First-principles data

InB3N2P2 (Pmm2), +3% biaxial strain in the (010) plane, other dimensions held by HSEsol => energy at which optical absorption first reaches 10 per micrometre 1.231 eV, reflectance R at λ = 589 nm 32.72 %, n(589 nm) 3.076, optical extinction coefficient at a wavelength of 589 nm 1.294, n(193 nm) 2.337, optical extinction coefficient at a wavelength of 193 nm 0.645
chalcopyrite MgSiP2 (I-42d), +1% uniaxial strain along [100], other dimensions held by hybrid DFT (HSE06) => energy at which optical absorption first reaches 10 per micrometre 3.526 eV, reflectance R at λ = 589 nm 23.94 %, n(589 nm) 2.916, optical extinction coefficient at a wavelength of 589 nm 0.000, n(193 nm) 2.239, optical extinction coefficient at a wavelength of 193 nm 2.643
CdSnSSe (#186) by DD-RSH-CAM => energy at which optical absorption first reaches 10 per micrometre 2.057 eV, reflectance R at λ = 589 nm 27.65 %, n(589 nm) 3.127, optical extinction coefficient at a wavelength of 589 nm 0.505, n(193 nm) 1.868, optical extinction coefficient at a wavelength of 193 nm 1.706
K2Zr2O5 (#12), at the lattice parameters of K2Ti2O5 by hybrid DFT (HSE06) => energy at which optical absorption first reaches 10 per micrometre 6.336 eV, reflectance R at λ = 589 nm 8.593 %, n(589 nm) 1.829, optical extinction coefficient at a wavelength of 589 nm 0.000, n(193 nm) 2.374, optical extinction coefficient at a wavelength of 193 nm 0.198
ordered In0.5Al0.5Cl3 (#5), ε = +1.5% along [100], all other strain components zero by r2SCAN+D3(BJ) => energy at which optical absorption first reaches 10 per micrometre 4.723 eV, reflectance R at λ = 589 nm 9.292 %, n(589 nm) 1.877, optical extinction coefficient at a wavelength of 589 nm 0.000, n(193 nm) 2.089, optical extinction coefficient at a wavelength of 193 nm 0.238
Li3TaO4 (#217) by hybrid DFT (HSE06) => energy at which optical absorption first reaches 10 per micrometre 6.823 eV, reflectance R at λ = 589 nm 9.455 %, n(589 nm) 1.888, optical extinction coefficient at a wavelength of 589 nm 0.000, n(193 nm) 2.451, optical extinction coefficient at a wavelength of 193 nm 0.055
chalcopyrite CuBSe2 (I-42d) by r2SCANh => energy at which optical absorption first reaches 10 per micrometre 3.285 eV, reflectance R at λ = 589 nm 26.04 %, n(589 nm) 3.084, optical extinction coefficient at a wavelength of 589 nm 0.000, n(193 nm) 2.724, optical extinction coefficient at a wavelength of 193 nm 1.268
beta-PbO (Pbcm) by rev-vdW-DF2 => energy at which optical absorption first reaches 10 per micrometre 2.578 eV, reflectance R at λ = 589 nm 27.47 %, n(589 nm) 3.203, optical extinction coefficient at a wavelength of 589 nm 0.018, n(193 nm) 1.721, optical extinction coefficient at a wavelength of 193 nm 1.643; vs measured: refractive index = 2.5 (massicot)
Tl3SeO3F3 (R3), on the lattice of Tl3TeO3F3 by DFT (r2SCAN) => energy at which optical absorption first reaches 10 per micrometre 2.812 eV, reflectance R at λ = 589 nm 14.25 %, n(589 nm) 2.213, optical extinction coefficient at a wavelength of 589 nm 0.001, n(193 nm) 2.172, optical extinction coefficient at a wavelength of 193 nm 0.989
ordered Sc0.25Ga0.5In0.25N (#25) by hybrid DFT (HSE06) => energy at which optical absorption first reaches 10 per micrometre 3.979 eV, reflectance R at λ = 589 nm 16.80 %, n(589 nm) 2.389, optical extinction coefficient at a wavelength of 589 nm 0.000, n(193 nm) 2.963, optical extinction coefficient at a wavelength of 193 nm 1.394
La2MoO6 (#121), 6 GPa by DFT (r2SCAN) => energy at which optical absorption first reaches 10 per micrometre 4.512 eV, reflectance R at λ = 589 nm 13.64 %, n(589 nm) 2.171, optical extinction coefficient at a wavelength of 589 nm 0.000, n(193 nm) 2.632, optical extinction coefficient at a wavelength of 193 nm 1.149
HfO2 (#205), at the lattice parameters of PtO2 by GW (G₀W₀@PBEsol) => energy at which optical absorption first reaches 10 per micrometre 6.920 eV, reflectance R at λ = 589 nm 12.82 %, n(589 nm) 2.115, optical extinction coefficient at a wavelength of 589 nm 0.000, n(193 nm) 2.689, optical extinction coefficient at a wavelength of 193 nm 0.000; vs measured: unstrained HfO2 (phase not stated): refractive index = 2.08 (at 480 nm)
Al2F3 (C2/m), on the lattice of In2F3 by GW (G₀W₀@r2SCAN) => energy at which optical absorption first reaches 10 per micrometre 1.994 eV, reflectance R at λ = 589 nm 45.12 %, n(589 nm) 4.456, optical extinction coefficient at a wavelength of 589 nm 1.647, n(193 nm) 1.370, optical extinction coefficient at a wavelength of 193 nm 0.571
ordered Mg0.4Zn0.6S0.8Te0.2 (#160) by hybrid DFT (HSE06) => energy at which optical absorption first reaches 10 per micrometre 4.197 eV, reflectance R at λ = 589 nm 16.24 %, n(589 nm) 2.350, optical extinction coefficient at a wavelength of 589 nm 0.005, n(193 nm) 2.861, optical extinction coefficient at a wavelength of 193 nm 1.849
BaAg2SnSe3Te (#1), under biaxial strain of -3% in the (001) plane by ωB97X => energy at which optical absorption first reaches 10 per micrometre 6.271 eV, reflectance R at λ = 589 nm 13.73 %, n(589 nm) 2.177, optical extinction coefficient at a wavelength of 589 nm 0.000, n(193 nm) 3.039, optical extinction coefficient at a wavelength of 193 nm 0.225
Na2LiPSe4 (#82) by DFT (PBEsol) => energy at which optical absorption first reaches 10 per micrometre 2.947 eV, reflectance R at λ = 589 nm 22.58 %, n(589 nm) 2.808, optical extinction coefficient at a wavelength of 589 nm 0.074, n(193 nm) 1.978, optical extinction coefficient at a wavelength of 193 nm 1.647
CaSn2Se3 (#164) by DFT (r2SCAN) => energy at which optical absorption first reaches 10 per micrometre 1.867 eV, reflectance R at λ = 589 nm 42.41 %, optical extinction coefficient at a wavelength of 589 nm 0.852, n(193 nm) 1.001, optical extinction coefficient at a wavelength of 193 nm 1.764
ordered Ba0.5Ca0.5Mg2As2 (#65) by hybrid DFT (HSE06) => energy at which optical absorption first reaches 10 per micrometre 2.363 eV, reflectance R at λ = 589 nm 33.98 %, n(589 nm) 3.789, optical extinction coefficient at a wavelength of 589 nm 0.145, n(193 nm) 1.296, optical extinction coefficient at a wavelength of 193 nm 2.262
coesite (SiO2), under biaxial strain of -2% in the (100) plane by DFT (r2SCAN) => energy at which optical absorption first reaches 10 per micrometre 8.488 eV, reflectance R at λ = 589 nm 5.246 %, n(589 nm) 1.594, optical extinction coefficient at a wavelength of 589 nm 0.000, n(193 nm) 1.731, optical extinction coefficient at a wavelength of 193 nm 0.000; vs measured: unstrained SiO2 (coesite, monoclinic, C2/c): refractive index = 1.599 (at 589 nm)
YLiO2 (P63/mmc) by hybrid DFT (HSE06) => energy at which optical absorption first reaches 10 per micrometre 5.850 eV, reflectance R at λ = 589 nm 7.244 %, n(589 nm) 1.736, optical extinction coefficient at a wavelength of 589 nm 0.000, n(193 nm) 2.135, optical extinction coefficient at a wavelength of 193 nm 0.500
PdGeS3 (#12) by MVS => energy at which optical absorption first reaches 10 per micrometre 2.078 eV, reflectance R at λ = 589 nm 30.35 %, n(589 nm) 3.369, optical extinction coefficient at a wavelength of 589 nm 0.508, n(193 nm) 2.359, optical extinction coefficient at a wavelength of 193 nm 1.411
Cd3ZnS4 (R-3m) by DFT (PBEsol) => energy at which optical absorption first reaches 10 per micrometre 2.479 eV, reflectance R at λ = 589 nm 32.83 %, n(589 nm) 3.677, optical extinction coefficient at a wavelength of 589 nm 0.148, n(193 nm) 1.462, optical extinction coefficient at a wavelength of 193 nm 2.053
K2TlPO4 (#44) by DFT (r2SCAN) => energy at which optical absorption first reaches 10 per micrometre 4.618 eV, reflectance R at λ = 589 nm 8.350 %, n(589 nm) 1.813, optical extinction coefficient at a wavelength of 589 nm 0.000, n(193 nm) 1.869, optical extinction coefficient at a wavelength of 193 nm 0.895
PdGeS (#29), under biaxial strain of -0.75% in the (010) plane by optPBE-vdW => energy at which optical absorption first reaches 10 per micrometre 0.786 eV, reflectance R at λ = 589 nm 55.54 %, n(589 nm) 4.492, optical extinction coefficient at a wavelength of 589 nm 3.202, n(193 nm) 1.363, optical extinction coefficient at a wavelength of 193 nm 1.615